Simulation summary

ordered Sn0.5Si0.25Ge0.25O2 in I-4m2
functional: SevenNet-l3i5+D3(BJ) (machine-learned potential)
bulk modulus: 191 GPa

ordered Cu2Sn0.5Ge0.5Te3 in Cm, -0.5% uniaxial deformation along [010]
functional: DFT-r2SCAN
density of states within about 0.4 eV of the Fermi level: 0.186 states/eV per atom
energy relative to the unstrained cell: 0.175 meV/atom
uniaxial stress, positive in tension: -0.360 GPa